With DFT-PBE, we obtain for orthorhombic Ba2ZrTiO6 (Amm2) (-0.5% uniaxial strain along [100]) a volume of 14.5 Å³ per atom.